Simulation summary

PBEsol (partly with r²SCAN force constants) + T-matrix and Boltzmann transport predicts that a Rh_C center in 4H-silicon carbide (1×10²⁰ cm⁻³ defects of charge +1 on quasi-cubic C sites of the 4H lattice, mean over crystal directions, ignoring scattering by free carriers) (remark: the same calculation in r2SCAN missed its lab check on dopants that give free carriers; from a small supercell, whose images affect the defect strongly) has a lattice thermal conductivity at 300 K (with only the defect's mass change) of 159 W/(m K).